Within DFT (PBEsol), Rh5 cluster on Ti(0001) (lowest-energy 2D structure, lying flat) (remark: the program warned about an electronic state; the slab's magnetism may be an artefact) is found to have a minimum intra-cluster Rh-Rh bond length of 2.73 Å, a shortest bond length to surface Ti of 2.28 Å, a total Hirshfeld spin moment of the cluster of 0.0 μB and an adhesion energy from a single-point free-cluster reference at the supported geometry (positive if bound) of 28.16 eV.

Within r2SCAN+rVV10, a 5-atom Rh cluster on Si(111), with one CH3 on each top Si atom (lowest heaped or upright form) (remark: may include a change of the surface itself) is found to have a minimum intra-cluster Rh-Rh bond length of 2.40 Å, a shortest bond length to surface H of 1.93 Å, a total Hirshfeld spin moment of the cluster of 4.9 μB and an adhesion energy from a single-point free-cluster reference at the supported geometry (positive if bound) of 2.86 eV.

Within r2SCAN+rVV10, Rh_n (n = 2) on an α-cristobalite SiO₂(101) slab carrying 4.9 surface Si-CH₃ units per nm² (lowest-energy 2D structure, lying flat) is found to have a minimum intra-cluster Rh-Rh bond length of 2.43 Å, a shortest bond length to surface H of 1.72 Å, a Bader net charge on the supported cluster (positive = electron-deficient) of 0.12 e, a total Hirshfeld spin moment of the cluster of 1.9 μB and an adhesion energy from a single-point free-cluster reference at the supported geometry (positive if bound) of 1.56 eV.

an adsorbed Rh3 cluster on the basal plane of monolayer 1T-SnS₂ (lowest-energy 2D structure, lying flat) was studied in r2SCAN+rVV10 (remark: the flat form isn't level), where its minimum intra-cluster Rh-Rh bond length equals 2.63 Å, its shortest bond length to surface S equals 2.16 Å, its Bader net charge on the supported cluster (positive = electron-deficient) equals 0.55 e, its total Hirshfeld spin moment of the cluster equals 0.9 μB and its adhesion energy from a single-point free-cluster reference at the supported geometry (positive if bound) equals 8.72 eV.

Within r2SCAN+rVV10, a 2-atom Rh cluster on graphene (lowest flat-lying form) is found to have a minimum intra-cluster Rh-Rh bond length of 2.48 Å, a shortest bond length to surface C of 2.04 Å, a Bader net charge on the supported cluster (positive = electron-deficient) of 0.40 e, a total Hirshfeld spin moment of the cluster of 1.8 μB and an adhesion energy from a single-point free-cluster reference at the supported geometry (positive if bound) of 2.01 eV.

Within r2SCAN+rVV10, a supported Rh_5 cluster on bare MgO(100) (lowest-energy 2D structure, lying flat) (remark: the flat form isn't level) is found to have a minimum intra-cluster Rh-Rh bond length of 2.40 Å, a shortest bond length to surface O of 2.10 Å, a Bader net charge on the supported cluster (positive = electron-deficient) of -0.64 e, a total Hirshfeld spin moment of the cluster of 6.7 μB and an adhesion energy from a single-point free-cluster reference at the supported geometry (positive if bound) of 4.07 eV.

Within r2SCAN+rVV10, Rh_2 supported on single-layer h-BN (lowest-energy 2D structure, lying flat) is found to have a minimum intra-cluster Rh-Rh bond length of 2.42 Å, a shortest bond length to surface N of 2.07 Å, a Bader net charge on the supported cluster (positive = electron-deficient) of 0.10 e, a total Hirshfeld spin moment of the cluster of 1.9 μB and an adhesion energy from a single-point free-cluster reference at the supported geometry (positive if bound) of 1.46 eV.

Within r2SCAN+rVV10, a supported Rh_3 cluster on bare TaC(100) (lowest-energy 2D structure, lying flat) is found to have a minimum intra-cluster Rh-Rh bond length of 2.66 Å, a shortest bond length to surface C of 1.89 Å, a Bader net charge on the supported cluster (positive = electron-deficient) of -1.13 e, a total Hirshfeld spin moment of the cluster of 0.0 μB and an adhesion energy from a single-point free-cluster reference at the supported geometry (positive if bound) of 12.14 eV.

Within r2SCAN+rVV10, a 4-atom Rh cluster on TiN(111), with a full layer of O in the places of the next N, and H on one O in three (energetically best mounded or standing shape) (remark: an idealized termination) is found to have a minimum intra-cluster Rh-Rh bond length of 2.33 Å, a shortest bond length to surface O of 2.21 Å, a Bader net charge on the supported cluster (positive = electron-deficient) of 0.62 e, a total Hirshfeld spin moment of the cluster of 6.5 μB and an adhesion energy from a single-point free-cluster reference at the supported geometry (positive if bound) of 2.91 eV.

a 5-atom Rh cluster on bare monoclinic HfO2(-111) (lowest heaped or upright form) was studied in r2SCAN+rVV10, where its minimum intra-cluster Rh-Rh bond length equals 2.44 Å, its shortest bond length to surface O equals 2.04 Å, its Bader net charge on the supported cluster (positive = electron-deficient) equals 0.11 e, its total Hirshfeld spin moment of the cluster equals 4.8 μB and its adhesion energy from a single-point free-cluster reference at the supported geometry (positive if bound) equals 6.79 eV.

Rh4 cluster on W(110) (lowest-energy 2D structure, lying flat) was studied in r2SCAN+rVV10, where its minimum intra-cluster Rh-Rh bond length equals 2.79 Å, its shortest bond length to surface W equals 2.44 Å, its Bader net charge on the supported cluster (positive = electron-deficient) equals -2.49 e, its total Hirshfeld spin moment of the cluster equals 0.0 μB and its adhesion energy from a single-point free-cluster reference at the supported geometry (positive if bound) equals 21.53 eV.

Within r2SCAN+rVV10, Rh_6 cluster on the clean α-Al₂O₃(0001) surface (energetically best mounded or standing shape) is found to have a minimum intra-cluster Rh-Rh bond length of 2.37 Å, a shortest bond length to surface O of 2.11 Å, a Bader net charge on the supported cluster (positive = electron-deficient) of -0.39 e, a total Hirshfeld spin moment of the cluster of 5.7 μB and an adhesion energy from a single-point free-cluster reference at the supported geometry (positive if bound) of 6.66 eV.

a supported rhodium cluster of 3 atoms on uncovered CoSi₂(111) (Si-Co-Si trilayer-terminated) (lowest-energy configuration found, surface reaction allowed) was studied in r2SCAN+rVV10 (remark: it reacts with the surface, and a lower structure may well be missing), where its minimum intra-cluster Rh-Rh bond length equals 2.45 Å, its shortest bond length to surface Si equals 2.23 Å, its Bader net charge on the supported cluster (positive = electron-deficient) equals -1.79 e, its total Hirshfeld spin moment of the cluster equals 0.0 μB and its adhesion energy from a single-point free-cluster reference at the supported geometry (positive if bound) equals 13.19 eV.

Within r2SCAN+rVV10, Rh_6 cluster on the clean α-MoO₃(010) surface (energetically best mounded or standing shape) (remark: an atom lies within the surface) is found to have a minimum intra-cluster Rh-Rh bond length of 2.43 Å, a shortest bond length to surface O of 1.98 Å, a Bader net charge on the supported cluster (positive = electron-deficient) of 3.09 e, a total Hirshfeld spin moment of the cluster of 0.9 μB and an adhesion energy from a single-point free-cluster reference at the supported geometry (positive if bound) of 10.19 eV.

a supported Rh_2 cluster on bare NiAl(110) (energetically best mounded or standing shape) was studied in r2SCAN+rVV10, where its minimum intra-cluster Rh-Rh bond length equals 2.37 Å, its shortest bond length to surface Ni equals 2.34 Å, its Bader net charge on the supported cluster (positive = electron-deficient) equals -1.10 e, its total Hirshfeld spin moment of the cluster equals 2.4 μB and its adhesion energy from a single-point free-cluster reference at the supported geometry (positive if bound) equals 4.33 eV.

Within DFT (PBEsol), a 2-atom Rh cluster on bare RuAl(110) (lowest heaped or upright form) is found to have a minimum intra-cluster Rh-Rh bond length of 2.25 Å, a shortest bond length to surface Ru of 2.39 Å, a Bader net charge on the supported cluster (positive = electron-deficient) of -0.63 e, a total Hirshfeld spin moment of the cluster of 1.8 μB and an adhesion energy from a single-point free-cluster reference at the supported geometry (positive if bound) of 4.63 eV.